Calculated properties

A (211) slab of tetragonal mercury tin arsenide (HgSnAs$_{2}$) in I$\bar{4}$2d, tetragonal was studied in r²SCAN+rVV10, where its surface energy equals 0.58 J/m2.